alpha-gallium nitride, nitrogen–gallium divacancy, charge +1, spin 1/2, about C1 symmetry, nucleus: Ga with 4 N at 1.93 to 1.95 Å, 1.93 Å from the atom with the most spin | PBEsol on HSE06 geometries | C<sub>Q</sub>(⁶⁹Ga) 7.28 MHz | ∫(ρ↑ − ρ↓) dV over the atom's Voronoi cell 0.001 electrons
IGZO (space group P2/m), oxygen–gallium divacancy, Ga and Zn ordered in rows, charge 0, spin 1/2, on the O site with 2 Ga and 2 Zn at a mean 1.99 Å, about C1 symmetry, nucleus: Ga with 5 O at 1.87 to 2.17 Å, 1.88 Å from the atom with the most spin | DD-PBE0 on HSE06 geometries (remark: the sign means little, as η is near 1) | C<sub>Q</sub>(⁶⁹Ga) 6.66 MHz
beta-gallium(III) oxide (space group C2/m), Cr substituting for Ga, charge +2, spin 1/2, on the Ga site with 4 O at a mean 1.84 Å, about Cs symmetry, nucleus: Ga with 6 O at 1.91 to 2.13 Å, 3.44 Å from the atom with the most spin, mean of 2 alike | DD-PBE0 on HSE06 geometries | C<sub>Q</sub>(⁶⁹Ga) 19.1 MHz | ∫(ρ↑ − ρ↓) dV over the atom's Voronoi cell 0.004 electrons
sapphire (aluminum oxide), Ga substituting for Al, charge +1, spin 1/2, about C1 symmetry, nucleus: Ga with 5 O at 1.83 to 2.04 Å, part of the defect, 2.4 Å from the atom with the most spin | DD-PBE0 on HSE06 geometries | C<sub>Q</sub>(⁶⁹Ga) 24.5 MHz | ∫(ρ↑ − ρ↓) dV over the atom's Voronoi cell 0.000 electrons